Computed values

According to HSE06 hybrid DFT, orthorhombic ZrTiCo2Si2 (Imma, No. 74) has an atomic volume of 13.9 Å³/atom.
According to PET-OMat-S (machine-learned potential), rhombohedral V5Mo2 (R-3m, No. 166) has an atomic volume of 14.1 Å³/atom.
According to PET-OMAD-S (machine-learned potential), tetragonal Nb2WAl (P4/mmm, No. 123) has an atomic volume of 16.6 Å³/atom.
According to optB88-vdW, ZrIrCu (Cmcm) has an atomic volume of 16.6 Å³/atom.